At the r2SCAN level, the (021) surface of Hf2Ni3Si4 (Cmce) (no spin) shows a work function φ of 4.70 eV.
At the r2SCAN level, the (010) surface plane of orthorhombic Au3KMg2 (Cmcm) shows a work function φ of 3.65 eV.
At the r2SCAN level, the (221) surface plane of A15 GaMo3 shows a work function φ of 4.17 eV.
At the PBEsol level, the (01-11) surface plane of anti-CdI2-type dititanium oxide (P-3m1) shows a work function φ of 3.56 eV.
At the r2SCAN+rVV10 level, the (10-11) surface plane of hexagonal In3Sr (P63/mmc) shows a work function φ of 3.72 eV.
At the r2SCAN level, the (21-31) surface plane of rhombohedral IrLa2Ni3 (R-3m) (spin-unpolarized) shows a work function φ of 2.74 eV.
At the r2SCAN level, the (11-22) surface plane of hexagonal AlU2 (P6/mmm) shows a work function φ of 3.42 eV.
According to r2SCAN, the (01-15) surface plane of rhombohedral Sb8Se3 (R-3m) has a work function φ of 4.34 eV.